Calculated properties

At the rev-vdW-DF2 level, SnO (tin monoxide) in Pca21 (uniaxial strain ∥ [100]: -1.5%) shows a hole eff. mass (directional harmonic avg.) of 1.095 m0, a median of the optical transition energies of 4.191 eV, a strain-induced change in total energy of 0.853 meV per atom and a uniaxial tensile stress (negative in compression) of -0.695 GPa.
At the GLLB-SC level, CaMg5Se6 in C2/m shows a hole eff. mass (directional harmonic avg.) of 0.451 m0.
According to HLE17, AlGa4PN6 in R3 has a hole eff. mass (directional harmonic avg.) of 1.529 m0.
According to r²SCAN+rVV10, Cs3SO4F in P-43m (remark: doubtful) has a hole eff. mass (directional harmonic avg.) of 2.639 m0.
According to HSE06, AlPTe2Se2 in P1 (remark: doubtful) has a hole eff. mass (directional harmonic avg.) of 0.765 m0.
According to PBEsol, HgZn4S2Se3 in R3m has a hole eff. mass (directional harmonic avg.) of 0.239 m0.
According to PBEsol, V2O5 (vanadium(V) oxide) in Pbam (remark: doubtful: it relaxed to a cell whose proportions differ from the given one's by over 8%) has a hole eff. mass (directional harmonic avg.) of 2.707 m0.
According to MS2, BeSb2 in P21/c (at 5 GPa) has a hole eff. mass (directional harmonic avg.) of 0.257 m0.
According to TASK, GaAlZn2Ag2Se6 in P1 has a hole eff. mass (directional harmonic avg.) of 0.949 m0.
According to WC, Al2LuLaO6 in P-3m1 has a hole eff. mass (directional harmonic avg.) of 1.908 m0.
According to LDA, rhombohedral perovskite LAO (remark: doubtful) has a hole eff. mass (directional harmonic avg.) of 1.616 m0.
At the rVV10 level, Ca6SO2F6 in P-31m (remark: doubtful) shows a hole eff. mass (directional harmonic avg.) of 1.808 m0.
According to r2SCAN, Lu3O4At in P4/mmm has a hole eff. mass (directional harmonic avg.) of 1.173 m0 and a median of the optical transition energies of 7.430 eV.
At the r2SCAN level, BiBa2Cl in R-3m shows a hole eff. mass (directional harmonic avg.) of 0.586 m0, a Voigt–Reuss–Hill shear modulus of 12.44 GPa, an E_Hill of 31.20 GPa, a c11 of 44.84 GPa and a c12 of 16.68 GPa.
According to r2SCAN, MgCs2GeS4 in I-42m has a hole eff. mass (directional harmonic avg.) of 0.982 m0, a Voigt–Reuss–Hill shear modulus of 12.73 GPa, an E_Hill of 32.74 GPa, a c11 of 44.40 GPa and a c12 of 10.58 GPa.
At the PBEsol+D3(BJ) level, La2STeH2 in P-3m1 (remark: doubtful) shows a hole eff. mass (directional harmonic avg.) of 0.610 m0.
According to HSE06, CdLi2STe in P3m1 (+4.5% biaxial strain parallel to (0001)) (remark: doubtful: two programs disagree under PBEsol) has a hole eff. mass (directional harmonic avg.) of 0.598 m0.
According to r2SCAN, Zn3HgSSe3 in Cm (+2.4% biaxial strain parallel to (001)) has a hole eff. mass (directional harmonic avg.) of 0.264 m0, a strain-induced change in total energy of 6.940 meV per atom and a direction-averaged in-plane stress σ_ip (positive for tension) of 2.007 GPa.
At the PBEsol level, Na3Cs2Br5 in C2/m (remark: doubtful) shows a hole eff. mass (directional harmonic avg.) of 1.337 m0.
According to LAK, Sr4SiGeO8 in Cmmm (remark: doubtful) has a hole eff. mass (directional harmonic avg.) of 1.464 m0.
At the PBEsol level, Na2MnF6 in P-31m (remark: doubtful) shows a hole eff. mass (directional harmonic avg.) of 6.623 m0.
At the mBEEF level, CaB2S4 in I4/m (remark: doubtful) shows a hole eff. mass (directional harmonic avg.) of 1.105 m0.
According to rVV10, CS2 in P42/mnm (remark: doubtful) has a hole eff. mass (directional harmonic avg.) of 1.075 m0.
At the mTASK level, Al2Se3S2 in Cm (on the lattice of Ga2Se3S2) shows a hole eff. mass (directional harmonic avg.) of 1.535 m0.